Calculated properties

Calculations on Al diffusion along the Cu Σ5(001) twist GB (fcc) with PBEsol (remark: the same calculation in r2SCAN missed its lab check; may depend on the cell's width) yield an energy barrier for migration along [-130] of the pair formed by Al on a Cu site and a Cu vacancy of 0.32 eV, an E_m of the Al interstitial/interstitialcy along [310] of 0.51 eV and an E_m of the Al interstitial/interstitialcy along [-130] of 0.51 eV.